According to the study of doping limits (r2SCAN+rVV10, against HSE06's band edges), In$_{4}$CdSb$_{4}$Te (No. 1) has a p-type Fermi-level pinning energy above the valence-band maximum of 0.13 eV and an n-type doping limit below the CBM of -0.21 eV.
At the the study of doping limits (r2SCAN, against HSE06's band edges) level, ordered Mg$_{0.25}$Cd$_{0.75}$S (No. 31) shows a p-type Fermi-level pinning energy above the valence-band maximum of 0.12 eV and an n-type doping limit below the CBM of -0.61 eV.
At the the study of doping limits (r2SCAN, against HSE06's band edges) level, cadmium orthogermanate (No. 148) shows a p-type Fermi-level pinning energy above the valence-band maximum of 2.01 eV.
At the the study of doping limits (r2SCAN, against HSE06's band edges) level, Mg3ZnTe4 (Pmn21) shows a p-type Fermi-level pinning energy above the valence-band maximum of 0.01 eV and an n-type doping limit below the CBM of 0.399 eV.
At the the study of doping limits (r2SCAN+rVV10, against HSE06's band edges) level, Sb$_{2}$Se$_{2}$S (No. 160) shows a p-type Fermi-level pinning energy above the valence-band maximum of 0.15 eV and an n-type doping limit below the CBM of 0.37 eV.
According to the study of doping limits (r2SCAN+rVV10, against HSE06's band edges), YInTe3 (R3m) has a p-type Fermi-level pinning energy above the valence-band maximum of -0.03 eV.
At the the study of doping limits (r2SCAN, against HSE06's band edges) level, ZnSnO2 (C2/m) shows a p-type Fermi-level pinning energy above the valence-band maximum of 0.69 eV.
According to the study of doping limits (r2SCAN+rVV10, against HSE06's band edges), ordered GaSe$_{0.75}$S$_{0.25}$ (No. 8) has a p-type Fermi-level pinning energy above the valence-band maximum of -0.57 eV.